{"formula": "amorphous In-Ga-Zn-O (In:Ga:Zn = 5:1:3)", "case": "O vacancy with one H 2.4 Å away (charge 0; as H on metal; the missing O was bonded to 2 In, 1 Ga and 1 Zn; the metals nearest to the vacant site are In at 2.0 Å, In at 2.0 Å, In at 2.6 Å, In at 3.3 Å and Ga at 3.5 Å)", "xc": "LAK on r²SCAN geometries", "remark": "not checked against measurements; a learned potential made the glass; the structure isn't a minimum in HSE06; it may ionize in a larger cell; this form is never the stable one in HSE06", "RMS field spread σ_B of the whole In, Ga and H EPR hyperfine pattern about its center of gravity [mT]": 306.9, "standard deviation of the full EPR spectrum due to In, Ga and H hyperfine splittings excluding the largest-contributing nucleus [mT]": 96.1, "participation ratio P of the spin distribution (~170-atom cell, whole cell = 1)": 0.066}
{"formula": "cation-codoped polar orthorhombic ZrO2 containing Ge (6.25% of cation sites) and Sn (6.25% of cation sites)", "case": "cell and ions relaxed to zero stress, single Zr28Ge2Sn2O64 SQS cell, single-domain state, 1 along the long axis, 3 along P measured from the fluorite phase", "xc": "r²SCAN", "remark": "not checked against measurements; the polar phase is strongly distorted", "clamped-film piezoelectric coefficient d33,f along c [pm/V]": -8.87}
{"formula": "H diffusion along the Σ19 (116)[1-10] symmetric tilt grain boundary in bcc Mo", "xc": "RPBE", "remark": "the same calculation in r2SCAN missed its lab check", "barrier to interstitial diffusion of H along [1-10] [eV]": 0.15, "barrier to interstitial diffusion of H along [33-1] [eV]": 1.08}
{"formula": "amorphous indium zinc oxide with an atomic In:Zn ratio of 1:3", "case": "Zn atom (bonded to 4 O; 3.61 Å from the defect) at interstitial H (charge +1; as a hydroxyl; nearest metals Zn at 2.4 Å, Zn at 2.4 Å, Zn at 2.6 Å, In at 2.6 Å and In at 2.9 Å)", "xc": "r²SCAN", "remark": "not checked against measurements; a learned potential made the glass; without the cell's charged background, about 0.2 eV higher per unit of positive charge; with the core hole its sign may differ", "initial-state contribution to the Zn 1s binding energy shift from the average over Zn atoms in the defect-free film [eV]": 0.01, "ΔE_B(Zn 1s, initial state) with respect to the same site in the defect-free cell [eV]": 0.10}
{"formula": "Hf0.5Zr0.5O2:Mg,W (6.25 and 6.25 cat%, respectively) in the monoclinic P21/c phase", "case": "fully relaxed, single Hf14Zr14Mg2W2O64 SQS", "xc": "GGA-PBEsol", "remark": "not checked against measurements", "direction-averaged optical permittivity": 5.22}
{"formula": "clean Ir(111) surface", "case": "band of the bend of IrH bonded to 9 Ir and Si (mixed with the rock of SiH2 bonded to three Ir; symmetric Ir-Si stretch of SiH2 bonded to three Ir; 2 modes per cell) at the reacting site before the step SiH3* → SiH2* + H* (earlier: SiH4 dissociates at its bond to H), in-plane cell area of 1.0 nm²", "xc": "r²SCAN+rVV10", "remark": "such values missed their lab check in r2SCAN+rVV10; one H had left the Si atom beforehand, which the equation doesn't show", "lowest harmonic normal-mode frequency within the band [cm⁻¹]": 383, "highest harmonic frequency in the band [cm⁻¹]": 415}
{"formula": "2H-MoTe2 (P63/mmc) with O on 1% of the Te sites (2.6×10²⁰ cm⁻³)", "case": "bulk layered crystal, periodic array of neutral dopants, at the undoped r2SCAN+rVV10 lattice, no spin-orbit coupling", "xc": "LAK on r²SCAN+rVV10 geometries", "remark": "not checked against measurements", "theoretical energy gap of the pure host crystal [eV]": 0.942, "theoretical occupied–unoccupied gap of the doped cell on the sampled k-grid [eV]": 0.901}
{"formula": "ZrSiO4", "sg": "I41/amd", "case": "P on Si's site next to a vacancy of Zr, charge 0, spin 1/2, about C1 symmetry, nucleus: P with 4 O at 1.50 to 1.57 Å, part of the defect, 3.28 Å from the atom with the most spin", "xc": "HSE", "remark": "this charge is never the stable one", "net unpaired spin inside the atomic Voronoi polyhedron [electrons]": 0.000}
{"formula": "Si(111), with one OH on each top Si atom", "case": "ordered monolayer of the aminosilane C8H21NSi (O-H* + R-SiMe2(NMe2) → O-SiMe2R* + HNMe2, R = butyl), areal density 3.13 nm⁻², 2-molecule supercell", "xc": "BEEF-vdW on rev-vdW-DF2 geometries", "remark": "not checked against measurements", "ΔE_rxn per molecule (vs uncoated surface + gas, negative if favourable) [eV]": -0.44}
{"formula": "a Si dangling bond (backed by three Si) near the interface of HfO2 on Si(001)", "case": "0.7 Å into the Si from interface 2, the lower (001) face of Si against HfO2, total charge 0, reaction: Si• + HF → Si-F + H", "xc": "RPBE", "remark": "one path at one site in one model; a carrier stays in the bands, so the reacting atoms have another charge; not checked against measurements", "total-energy change from separated reactants to separated products [eV]": 0.30}
{"formula": "ferroelectric orthorhombic hafnium(IV) oxide", "case": "complex of substitutional yttrium on the hafnium site and substitutional carbon on the oxygen site, charge 0, spin 1/2, on the O site with 4 Hf at a mean 2.18 Å, about C1 symmetry, nucleus: Hf with 7 O at 1.99 to 2.26 Å, 4.54 Å from the atom with the most spin", "xc": "HSE", "remark": "the electron may be partly the host's own; the isotropic part lacks core polarization", "Hf-177 isotropic HFCC [MHz]": 10.0, "dipolar ¹⁷⁷Hf hyperfine coupling constant T (A∥ = a_iso + 2T) [MHz]": 0.88}
{"formula": "hexagonal La2O3(0001) with no adsorbed species", "case": "reaction La* + BF3(g) → [1 B in La's place]* + LaF3(g) at a top La atom (originally bonded to 6 O), surface area of 1.20 nm² per cell", "xc": "r²SCAN+rVV10", "remark": "not checked against measurements", "reaction energy ΔE of the surface conversion [eV]": 1.64}